Simulation summary

Calculations on Ga2AlN3 [I-4m2] (+1.6% uniaxial strain along [110], other dimensions held) with WC yield a strain energy of 2.438 meV/atom and a uniaxial stress (tension positive) of 4.324 GPa.
Calculations on rocksalt AlN (shear strain of +2.4% between the [110] and [001] directions) with CHGNet 0.3.0 (machine-learned potential) yield a strain energy of 3.118 meV/atom and a shear stress τ of 4.828 GPa.
Calculations on orthorhombic O$_{3}$SrZr [Pnma, No. 62] (shear strain of +6.75% between the [010] and [100] directions) with rigid-ion Morse (force field) yield a strain energy of 15.93 meV/atom and a shear stress τ of 5.392 GPa.
Calculations on Cl$_{6}$HgPt [C2/m, No. 12] (uniaxial strain ∥ [001]: -3%) with vdW-DF yield a strain energy of 2.020 meV/atom and a uniaxial stress (tension positive) of -0.813 GPa.
With r2SCAN, we obtain for C54 Al$_{2}$Ru (-3% biaxial strain parallel to (001), zero out-of-plane strain) a strain energy of 37.21 meV/atom and a mean in-plane stress σ$_{∥}$ (positive = tensile) of -15.68 GPa.
Calculations on CsH$_{2}$K$_{4}$RbTe$_{2}$ [I4/mmm, No. 139] (uniaxial strain ∥ [110]: -1.5%) with PBEsol yield a strain energy of 0.658 meV/atom and a uniaxial stress (tension positive) of -0.440 GPa.
Calculations on KMgPCl6 [P312] (+1.2% biaxial strain in the (10-10) plane) with LDA yield a strain energy of 0.768 meV/atom and a mean in-plane stress σ$_{∥}$ (positive = tensile) of 0.402 GPa.
With r2SCAN, we obtain for InN$_{2}$Sc [R$\bar{3}$m, No. 166] ((0001) in-plane biaxial strain of +2.4%) a strain energy of 18.32 meV/atom and a mean in-plane stress σ$_{∥}$ (positive = tensile) of 10.02 GPa.
With MACE-MPA-0 (machine-learned potential), we obtain for CoAuCu [P3m1] (+1% biaxial strain in the (11-20) plane) a strain energy of 1.883 meV/atom and a mean in-plane stress σ$_{∥}$ (positive = tensile) of 2.138 GPa.
Calculations on BrI$_{2}$La [Cmcm, No. 63] ((010) in-plane biaxial strain of +3%) with rVV10 yield a strain energy of 12.56 meV/atom and a mean in-plane stress σ$_{∥}$ (positive = tensile) of 1.709 GPa.
With r2SCAN, we obtain for orthorhombic Br$_{3}$CsPb (uniaxial strain ∥ [100]: -2.4%) a strain energy of 0.948 meV/atom and a uniaxial stress (tension positive) of -0.336 GPa.
Calculations on AgGaPdPt [I4/mmm, No. 139] (+2% biaxial strain parallel to (001), zero out-of-plane strain) with MACE-MPA-0 (machine-learned potential) yield a strain energy of 9.460 meV/atom and a mean in-plane stress σ$_{∥}$ (positive = tensile) of 4.535 GPa.
Calculations on AlAsGaSb [Pmm2, No. 25] ((001) in-plane biaxial strain of -2.4%) with rSCAN yield a strain energy of 10.31 meV/atom and a mean in-plane stress σ$_{∥}$ (positive = tensile) of -2.674 GPa.
Calculations on zincblende TeZn (shear strain of +4.5% between the [001] and [110] directions) with r2SCAN yield a strain energy of 6.165 meV/atom and a shear stress τ of 1.505 GPa.
Calculations on TaNbP2 [Pmm2] (+0.75% biaxial strain in the (010) plane) with PET-OMat-S (machine-learned potential) yield a strain energy of 1.723 meV/atom and a mean in-plane stress σ$_{∥}$ (positive = tensile) of 2.252 GPa.
Calculations on InS$_{3}$Sb [Cmc2$_{1}$, No. 36] (uniaxial strain ∥ [010]: +2.4%) with PET-OMat-S+D3(BJ) (machine-learned potential) yield a strain energy of 1.452 meV/atom and a uniaxial stress (tension positive) of 0.773 GPa.
Calculations on CaNa$_{2}$SSnTe$_{3}$ [Cm, No. 8] ((100) in-plane biaxial strain of +1%) with PBEsol yield a strain energy of 0.476 meV/atom and a mean in-plane stress σ$_{∥}$ (positive = tensile) of 0.209 GPa.
With r2SCAN, we obtain for argutite (GeO$_{2}$) (uniaxially strained by +2% along [001], zero transverse strain) a strain energy of 5.989 meV/atom and a uniaxial stress (tension positive) of 10.79 GPa.
With PET-OMat-S (machine-learned potential), we obtain for Be$_{5}$Pt [F$\bar{4}$3m, No. 216] (-3.6% biaxial strain parallel to (001), zero out-of-plane strain) a strain energy of 35.19 meV/atom and a mean in-plane stress σ$_{∥}$ (positive = tensile) of -19.12 GPa.
With PBEsol+D3(BJ), we obtain for LiP$_{3}$Si$_{2}$ [Imm2, No. 44] (shear strain of +2.25% between the [001] and [100] directions) a strain energy of 0.531 meV/atom and a shear stress τ of 0.630 GPa.
With PET-OMAD-S (machine-learned potential), we obtain for AgGa$_{4}$InS$_{4}$Se$_{4}$ [P$\bar{4}$2m, No. 111] (shear strain of +0.75% between the [110] and [001] directions) a strain energy of 0.070 meV/atom and a shear stress τ of 0.149 GPa.
With rigid-ion Morse (force field), we obtain for rhombohedral alite (Ca$_{3}$O$_{5}$Si) ((10$\bar{1}$0) in-plane biaxial strain of -2.4%) a strain energy of 9.128 meV/atom and a mean in-plane stress σ$_{∥}$ (positive = tensile) of -4.496 GPa.
With CHGNet 0.3.0+D3(BJ) (machine-learned potential), we obtain for CoO$_{2}$Se$_{2}$Sr$_{2}$Zn [P3m1, No. 156] (uniaxial strain ∥ [11$\bar{2}$0]: -1.5%) (remark: not the ground state) a strain energy of 0.552 meV/atom and a uniaxial stress (tension positive) of -0.562 GPa.
With PET-OMAD-S (machine-learned potential), we obtain for Mg2AgGaTe4 [I-42m] (+1.5% uniaxial strain along [001]) a strain energy of 0.640 meV/atom and a uniaxial stress (tension positive) of 0.427 GPa.
With PBEsol, we obtain for YSH [P-6m2] (-0.8% biaxial strain in the (11-20) plane) a strain energy of 1.437 meV/atom and a mean in-plane stress σ$_{∥}$ (positive = tensile) of -1.886 GPa.
With TM, we obtain for AlAs$_{2}$B [P$\bar{4}$m2, No. 115] (+1% biaxial strain parallel to (001), zero out-of-plane strain) a strain energy of 2.387 meV/atom and a mean in-plane stress σ$_{∥}$ (positive = tensile) of 2.116 GPa.
With PET-OMat-S (machine-learned potential), we obtain for Al$_{2}$PSb [R3m, No. 160] ((0001) in-plane biaxial strain of +1.2%) a strain energy of 2.840 meV/atom and a mean in-plane stress σ$_{∥}$ (positive = tensile) of 1.501 GPa.
With r2SCAN, we obtain for rock-salt BaTe [Fm-3m] (+0.75% biaxial strain in the (001) plane) a strain energy of 1.028 meV/atom and a mean in-plane stress σ$_{∥}$ (positive = tensile) of 0.570 GPa.
Calculations on Mg2GaPN4 [Pmn21] (+1.6% biaxial strain in the (001) plane) with PBEsol yield a strain energy of 5.834 meV/atom and a mean in-plane stress σ$_{∥}$ (positive = tensile) of 5.157 GPa.
Calculations on BaHBrCl [Pm] (+1% biaxial strain in the (001) plane) with r2SCAN yield a strain energy of 0.773 meV/atom and a mean in-plane stress σ$_{∥}$ (positive = tensile) of 0.472 GPa.
With PET-MAD-S 1.6 (machine-learned potential), we obtain for SrTe [P6$_{3}$/mmc, No. 194] (uniaxial strain ∥ [11$\bar{2}$0]: +1.2%) a strain energy of 0.751 meV/atom and a uniaxial stress (tension positive) of 0.535 GPa.
Calculations on Cd$_{2}$HfO$_{6}$Sn [R3, No. 146] ((0001) in-plane biaxial strain of -1.5%) with MACE-MPA-0 (machine-learned potential) yield a strain energy of 5.659 meV/atom and a mean in-plane stress σ$_{∥}$ (positive = tensile) of -4.668 GPa.